Simulation summary

RPBE//rev-vdW-DF2 run on elementary step HCOOH* → CHOH* + O* on EtCp-covered Rh(111) (1.9 EtCp nm⁻²), 1.57 nm² surface supercell finished: transition-state energy relative to the separately adsorbed products = 0.86 eV